[optB88-vdW] MoS4Zr, free-standing 2D crystal, +1.2% biaxial strain in its plane: E_vac − E_CBM = 6.2 eV
[PBEsol] W4Se7S, sheet (remark: doubtful): E_vac − E_CBM = 3.5 eV